Ti4CO3 [Pm-3m, cubic] by r2SCAN meta-GGA → width of the hyperbolic energy window 0.00 eV, chroma in the L*a*b* color space 9, CIE L* 86, a* (+ red, − green) 7, CIE b* 5, lowest plasma energy E_p over electric-field directions 4.57 eV
CuSeS [P2_13, cubic] by r²SCAN+rVV10 → width of the hyperbolic energy window 0.00 eV, chroma in the L*a*b* color space 21, CIE L* 57, a* (+ red, − green) -9, CIE b* -19, lowest plasma energy E_p over electric-field directions 3.97 eV